Simulation summary

Crystal, Symmetry, Theory, Result, experimental value
AgSbS3, R-3, r2SCAN and r2SCAN+rVV10, ion-clamped dielectric constant 9.96; ionic dielectric constant 4.72; refractive index 3.16; birefringence magnitude 0.761; below-gap reflectance 0.269; α_e 19.5 Å³ per formula unit, -
BiF3, Pnma, hybrid DFT (HSE06), ion-clamped dielectric constant 3.28; refractive index 1.81; birefringence magnitude 0.065; below-gap reflectance 0.083; α_e 5.73 Å³ per formula unit, "BiF3 (cubic, Fm-3m): refractive index 1.74 (at 589 nm)"
KYN4H8, "C2/c, #15", hybrid DFT (HSE06), ion-clamped dielectric constant 2.65; refractive index 1.63; birefringence magnitude 0.053; below-gap reflectance 0.057; α_e 13.0 Å³ per formula unit, -
LiBaSb, P63/mmc, hybrid DFT (HSE06), ion-clamped dielectric constant 8.44; refractive index 2.90; birefringence magnitude 0.156; below-gap reflectance 0.238; α_e 16.1 Å³ per formula unit, -
MgCdGe2As4, I-4, r2SCAN and r2SCAN+rVV10, ion-clamped dielectric constant 11.7; ionic dielectric constant 2.10; refractive index 3.42; birefringence magnitude 0.092; below-gap reflectance 0.299; α_e 36.7 Å³ per formula unit, -
Gd2CuS2O14Te2, "P-1, #2", r2SCAN and HSE06, ion-clamped dielectric constant 3.32; ionic dielectric constant 6.06; refractive index 1.82; birefringence magnitude 0.115; below-gap reflectance 0.085; α_e 29.8 Å³ per formula unit, -
MoSeS, "P-3m1, #164", r2SCAN and r2SCAN+rVV10, ion-clamped dielectric constant 12.4; ionic dielectric constant 0.23; refractive index 3.52; birefringence magnitude 1.433; below-gap reflectance 0.311; α_e 11.0 Å³ per formula unit, -
C2H8Cl2MnN4O2, Iba2, hybrid DFT (HSE06), ion-clamped dielectric constant 2.66; refractive index 1.63; birefringence magnitude 0.045; below-gap reflectance 0.058; α_e 17.1 Å³ per formula unit, -
Ba2FeN2, C2/m, r2SCAN+U and HSE06, ion-clamped dielectric constant 6.77; ionic dielectric constant 18.3; refractive index 2.60; birefringence magnitude 0.449; below-gap reflectance 0.198; α_e 16.9 Å³ per formula unit, -
Ca5GeSe6, C2/m, r2SCAN and r2SCAN+rVV10, ion-clamped dielectric constant 6.27; ionic dielectric constant 22.6; refractive index 2.50; birefringence magnitude 0.006; below-gap reflectance 0.184; α_e 46.2 Å³ per formula unit, -
YMnO3, P63cm, hybrid DFT (HSE06), ion-clamped dielectric constant 4.49; refractive index 2.12; birefringence magnitude 0.088; below-gap reflectance 0.129; α_e 7.99 Å³ per formula unit, "refractive index 4 (hexagonal, far infrared, 15 to 50 cm-1, far-infrared transmission)"
half-Heusler ZrFeTe, -, DFT (r2SCAN), ion-clamped dielectric constant 18.6; ionic dielectric constant 15.4; refractive index 4.31; birefringence magnitude 0.000; below-gap reflectance 0.389; α_e 11.3 Å³ per formula unit, -
KNiH9C2O10, "P-1, #2", hybrid DFT (HSE06), ion-clamped dielectric constant 2.38; refractive index 1.54; birefringence magnitude 0.142; below-gap reflectance 0.045; α_e 15.4 Å³ per formula unit, -
MnCaP4O12, "C2/c, #15", hybrid DFT (HSE06), ion-clamped dielectric constant 2.44; refractive index 1.56; birefringence magnitude 0.024; below-gap reflectance 0.048; α_e 18.7 Å³ per formula unit, -
aluminum rhodium oxide AlRhO3, "P63/mmc, #194", hybrid DFT (HSE06), ion-clamped dielectric constant 4.86; refractive index 2.20; birefringence magnitude 0.388; below-gap reflectance 0.141; α_e 6.64 Å³ per formula unit, -
ZrAgGe2O7, "C2, #5", hybrid DFT (HSE06), ion-clamped dielectric constant 4.30; refractive index 2.07; birefringence magnitude 0.273; below-gap reflectance 0.122; α_e 18.3 Å³ per formula unit, -
Be2Rb2Si2O7, "Pnn2, #34", hybrid DFT (HSE06), ion-clamped dielectric constant 2.35; refractive index 1.53; birefringence magnitude 0.020; below-gap reflectance 0.044; α_e 14.1 Å³ per formula unit, -
MgCN2, "P63/mmc, #194", hybrid DFT (HSE06), ion-clamped dielectric constant 3.20; refractive index 1.79; birefringence magnitude 0.509; below-gap reflectance 0.080; α_e 4.39 Å³ per formula unit, -
barium copper gallium sulfide Ba2CuGaS4, "P21/m, #11", hybrid DFT (HSE06), ion-clamped dielectric constant 5.47; refractive index 2.34; birefringence magnitude 0.069; below-gap reflectance 0.161; α_e 27.8 Å³ per formula unit, -
ZnCu2SiTe2S2, "C2, #5", hybrid DFT (HSE06), ion-clamped dielectric constant 7.68; refractive index 2.77; birefringence magnitude 0.119; below-gap reflectance 0.221; α_e 28.8 Å³ per formula unit, -
bismuth rhodium sulfide BiRhS, "P213, #198", DFT (r2SCAN), ion-clamped dielectric constant 24.5; ionic dielectric constant 7.58; refractive index 4.95; birefringence magnitude 0.000; below-gap reflectance 0.441; α_e 12.5 Å³ per formula unit, -
MgCaSrSbAs, "Cmc21, #36", r2SCAN and r2SCAN+rVV10, ion-clamped dielectric constant 8.32; ionic dielectric constant 7.41; refractive index 2.88; birefringence magnitude 0.057; below-gap reflectance 0.235; α_e 24.1 Å³ per formula unit, -
tantalum niobium oxide Ta9NbO25, "I-4, #82", DFT (r2SCAN), ion-clamped dielectric constant 4.66; ionic dielectric constant 30.3; refractive index 2.16; birefringence magnitude 0.067; below-gap reflectance 0.135; α_e 62.9 Å³ per formula unit, -
gallium chromium oxide GaCrO3, "C2/c, #15", hybrid DFT (HSE06), ion-clamped dielectric constant 4.09; refractive index 2.02; birefringence magnitude 0.107; below-gap reflectance 0.114; α_e 6.38 Å³ per formula unit, -